Calculated properties

[r2SCAN] Nb3Mo2Rh in P4/mmm: C11 = 379 GPa, C12 = 169 GPa, C13 = 135 GPa, C33 = 394 GPa, C44 = 42.5 GPa, C66 = 57.7 GPa
[r2SCAN] HfTi₂NiPd₃As₄ in Pm, no. 6: mean Hf Bader volume = 13.4 Å3, mean Ti Bader volume = 10.6 Å3, mean Ni Bader volume = 12.9 Å3, mean Pd Bader volume = 17.7 Å3, mean As Bader volume = 20.4 Å3
[r2SCAN] CaMoB₄ in P6/mmm, no. 191: ε_2 at 3 eV excluding the intraband (Drude) term = 16, ε_2 at 5 eV excluding the intraband (Drude) term = 8.2
[r2SCAN] Zr6CP2 in C2/m: first-neighbor distance r(Zr–C) = 2.25 Å, first-neighbor distance r(Zr–P) = 2.70 Å
[r2SCAN] MnRuIrAl in F4̄3m, no. 216: ε_2 at 3 eV excluding the intraband (Drude) term = 19, ε_2 at 5 eV excluding the intraband (Drude) term = 9.1
[r2SCAN] Li₄TaO₄ in I4/m, no. 87: Ta 5d PDOS at E_F (states/eV/Ta atom) = 0.14, O 2p PDOS at E_F (states/eV/O atom) = 0.009
[HSE06] LiV₄O₁₀ in P1, no. 1: magnitude of the largest V magnetic moment within atomic spheres = 0.68 μ_B
[r2SCAN] BaCaLa2 in P4mm: net magnetization = 0.00 μB per atom
[r2SCAN+rVV10] K₃ScS₃ in C2/m, no. 12: electron effective mass m_e* at 5° from a = 0.94 m_0, electron m* at 5° relative to the a–b plane normal = 6.0 m_0, electron mass parallel to the b-axis = 19 m_0
[HSE06] Na₂MnN₂ in Ibam, no. 72: calculated E_gap = 1.99 eV
[r2SCAN] HfTiBiAs in P6̄m2, no. 187: N(E_F) = 0.33 per eV per atom
[r2SCAN+U shifted to the HSE06 gap] ZnFe₂(SeO₃)₄ in Pc, no. 7: direct absorption onset at α = 1 μm⁻¹ = 3.51 eV, calculated optical absorption onset relative to E_g = 0.03 eV, direct absorption onset at α = 10 μm⁻¹ = 3.69 eV, direct absorption coefficient at 589 nm = 0.00 per μm, maximum theoretical PV efficiency for a 0.5-micrometer-thick absorber (direct absorption only) = 1.2 %
[HSE06] BaV₂F₆ in P3̄1m, no. 162: calculated E_gap = 3.44 eV
[HSE06] TaO(PO₄) in Cc, no. 9: calculated minimum direct band gap = 5.30 eV, calculated fundamental gap including spin–orbit effects = 5.26 eV, calculated direct band gap with SOC = 5.26 eV
[r2SCAN] ZrPt9Sb2 in P4/mmm: CIE L* = 81, CIELAB a* (+ red, − green) = -2, colour coordinate b* = -1, C* (CIELAB color) = 2
[r2SCAN] ordered Y₃PtSe₁.₅S₀.₅ in C2/m, no. 12: E_f = -1.84 eV/atom